DFT results

CsCl-type TcTi by DFT-r2SCAN -> theoretical band gap 0.0 eV
Eu2H2Se [P-3m1] by DFT-PBE -> magnetic moment 2.8 μB/atom